- tetragonal CdMoTeO6 (cadmium telluromolybdate) (space group No. 113), Sb on the Te site: HSE transition level above valence band (+1/-1) 1.95 eV, transition level below conduction band (+1/-1) 2.37 eV
- orthorhombic AlGaZnO4 (space group No. 74), (100) surface, terminated by half a layer of O, with half a layer of Al, half a layer of O and ZnGaO2 beneath: r²SCAN outer atoms move out from slab middle (O) 0.12 Å
- orthorhombic HfO2 (hafnium oxide) (space group No. 29), F on the O site paired with Zr on the Hf site: r²SCAN lowest energy found relative to the nearest pair (charge +1, 4.8 Å apart) -0.01 eV, lowest energy found relative to the nearest pair (charge +1, 4.94 Å apart) 0.00 eV
- monoclinic Ti3Ca2O8 (space group No. 12), small electron polaron: r²SCAN trapping energy 0.53 eV, level below conduction band 1.41 eV, distortion energy 0.88 eV
- trigonal Sb2S (space group No. 164), (0001) surface, Sb-terminated, with Sb and S beneath: r2SCAN+rVV10 surface energy 0.24 J/m2
- trigonal MoInO4 (space group No. 164), (10-12) surface, O-terminated, with O beneath: r2SCAN+U surface energy 0.28 J/m2
- monoclinic Bi2Ba2O5 (space group No. 14), O self-interstitial, growth conditions giving the lowest defect formation energy: r2SCAN with HSE06 band edges (remark: further charges may be stable) formation energy with Fermi level in mid gap 1.04 eV
- rhombohedral Sn3TeSe8 (space group No. 166), missing Te atom: r2SCAN+rVV10 with HSE06 band edges transition level above valence band (+2/+1) 0.10 eV, transition level below conduction band (+2/+1) 0.21 eV, transition level above valence band (+1/0) 0.21 eV, transition level below conduction band (+1/0) 0.10 eV